{"compound": "HfPd3Ga2", "space_group": "P-3m1, trigonal", "system": "lithium atom occupying a palladium lattice site (Li_Pd) (next to 7 Ga, 1 Hf and 6 Pd), 1/18 substitution", "method": "HSE06", "energy of substitution [eV]": 0.76}
{"compound": "Cd2HgO3", "space_group": "Cc", "method": "rev-vdW-DF2", "formation energy per atom [eV/atom]": -0.89}
{"compound": "AgBGeO4", "space_group": "I-4, tetragonal", "system": "neutral boron-site vacancy (V_B), 28-atom supercell", "method": "mBJ", "total spin moment m_s of the cell [μ_B]": 3, "max. atomic spin moment m_s [μ_B]": 0.400}
{"compound": "ordered Ge0.75Si0.25", "space_group": "C2, monoclinic", "system": "arsenic atom occupying a silicon lattice site (As_Si) (next to 3 Ge and 1 Si), 1/6 substitution", "method": "HSE06", "energy of substitution [eV]": 0.43}
{"compound": "CsPb2Cl5", "space_group": "Immm, orthorhombic", "method": "PET-OMAD-S+D3(BJ) (machine-learned potential)", "formation energy per atom [eV/atom]": -1.50}
{"compound": "Ga5Al7", "space_group": "C2/m", "system": "neutral Al vacancy (next to 8 Al and 4 Ga), 36-atom cell, Al-rich", "method": "HSE06", "remark": "doubtful: it includes the strain energy of another functional's geometry", "formation energy [eV]": 0.02}
{"compound": "Ta9Pd25Si2", "space_group": "Immm, orthorhombic", "system": "middle pair", "method": "MS-B86bl", "average DOS within approximately ±0.4 eV of the Fermi level [states/eV per atom]": 0.417}
{"compound": "BaVNiAs2", "space_group": "I-4m2, tetragonal", "method": "PBEsol", "formation energy per atom [eV/atom]": -0.75}